Crystal  Symmetry  Case  Functional  Remark  Result
bare cubic TaN(100), distorted  -  surface Ta atom (bonded to 5 N, and to Cl of the adsorbate; 0.7 Å below the adsorbate-free surface's top heavy atom; one of 2 alike) beside intact adsorbed TiCl4, coverage 0.65 per nm²  RPBE ΔSCF on r²SCAN+rVV10 geometries  its lab check passed, but had no case like this; the thin slab distorts; the surface is metastable, as it has a lower form; the slab is probably too thin, so it may be 0.4 eV off; its calibration, in a metal, may not carry over  core-level Ta 4f7/2 binding energy (from the Fermi level, calibrated to one measured line) 23.95 eV
monoclinic HfO2  P21/c  F on O's site next to Nb on Hf's site, charge +1, spin 1/2, on the O site with 3 Hf at a mean 2.08 Å, about C1 symmetry, nucleus: Hf with 7 O at 2.03 to 2.28 Å, 3.35 Å from the atom with the most spin  PBEsol on HSE06 geometries  -  net spin on the atom (in its Voronoi cell) 0.002 electrons